Mg/Ti co-substituted wurtzite AlN with cation-site fractions of 12.5% Mg and 12.5% Ti, stress-free, one quasi-random Al36Mg6Ti6N48 cell by HSE06 hybrid DFT => clamped static relative permittivity perpendicular to the c axis 8.88, static k value along c at fixed strain 11.30
the reaction MoCl4* + SiCl3* → MoCl3* + SiCl4* on Si-terminated Mo3Si(110) by RPBE//rev-vdW-DF2 (remark: further bonds break past the saddle) => transition-state energy relative to the separately adsorbed reactants 1.40 eV
reaction cyclo[CCCCHCHCH]* → CCHCHCHCC* on Si-terminated tetragonal WSi2(112) by harmonic transition-state theory on RPBE//rev-vdW-DF2 (remark: the barrier may be too low, as DFT didn't follow the whole path) => log₁₀ of the forward rate constant kf (s⁻¹) at 200 °C -18.0, log₁₀ of the forward rate constant kf (s⁻¹) at 300 °C -12.5, log₁₀ of the forward rate constant kf (s⁻¹) at 400 °C -8.6, common logarithm of the rate constant of the back reaction in s⁻¹ at 300 °C -2.7
amorphous Si3N4 with 4.3×10¹⁴ cm⁻² NH2 and 4.3×10¹⁴ cm⁻² NH, reaction [CHO2]* + MoCl5 → Cl* + [CHO2]MoCl4 at a full inhibitor layer of HCOOH (bound by HCOOH + NH2* → CHO2* + NH3; 4.3 per nm²), less one molecule per cell,, 1.16 nm² cell by r²SCAN+rVV10 (remark: an unconfirmed saddle; one patch of a glass that a learned potential made; the slab has a lower form) => qB(reacting Si, TS) from Bader charge analysis 3.15 e, qB(reacting O, TS) from Bader charge analysis -1.35 e, qB(reacting Mo, TS) from Bader charge analysis 2.15 e, qB(reacting Cl, TS) from Bader charge analysis -0.67 e
bare Al(111), surface Al atom (bonded to 6 Al, and to Cl of the adsorbate; 0.4 Å above the adsorbate-free surface's top heavy atom) beside adsorbed atomic Cl, coverage 0.91 per nm² by RPBE ΔSCF on r²SCAN+rVV10 geometries (remark: its lab check passed, but had no case like this) => Al 2p3/2 core-level binding energy relative to EF (calibrated against one experimental peak) 73.03 eV, XPS chemical shift of Al 2p3/2 from the substrate component 0.38 eV
gas-phase dissociative attachment (e + Si2H5(NiPr2) → SiH3 + SiH2(NiPr2)⁻), parent molecule: (diisopropylamino)disilane by r²SCAN-D4//ωB97X-D3(BJ) (remark: not checked against measurements) => Eth (thermochemical, 0 K) 1.92 eV
the reaction IrCp(CO)2* + O* → Ir(CO)2* + cyclo[CH(O)CHCHCHCH]* on Ir(111) by rev-vdW-DF2 (remark: this method missed its lab check; the saddle is only one stage's, and another may be higher; DFT didn't follow the whole path) => transition-state energy relative to the separately adsorbed reactants 1.47 eV
clean ruthenium (0001) surface, ordered monolayer of the sulfonic acid C4H10O3S (R-SO3H → RSO3* + ½ H2, R = butyl) by rev-vdW-DF2 (remark: not checked against measurements; a small difference, which magnifies errors) => energy change per molecule added on taking the packing density from 3.17 to 3.97 per nm² (negative if energy is released) -2.0 eV, energy change per molecule added on taking the packing density from 3.97 to 4.54 per nm² (negative if energy is released) -2.3 eV
layered hexagonal (held flat) Al0.75Sc0.25N with B on 12.5% of the cation sites, stress-free, one quasi-random Al30Sc12B6N48 cell by r²SCAN+rVV10 => unit-cell volume per cation site 20.81 Å^3, ratio of lattice constants c/a 1.339
polar Pca2₁ ZrO2 containing Cd on 9.38% of cation sites together with compensating O-site vacancies on 4.69% of O sites, stress-free, one quasi-random Zr29Cd3O61 cell by HSE06 hybrid DFT (remark: not checked against measurements; the polar phase is strongly distorted) => mean electronic dielectric constant 4.57
the reaction acac* + N2H4* → Hacac* + NH2NH* on Mo(111), Hacac: acetylacetone (enol), acac: acetylacetonate by rev-vdW-DF2 (remark: this method missed its lab check) => transition-state energy relative to the separately adsorbed reactants 0.62 eV
gaseous Pt(CO)2, name: dicarbonylplatinum by PBE0-D3(BJ)//ωB97X-D3(BJ) (remark: not checked against measurements) => IP_vert 8.91 eV, vertical electron affinity EA_v 0.87 eV, adiabatic electron affinity (EA_a) 1.06 eV, VDE (anion) 1.17 eV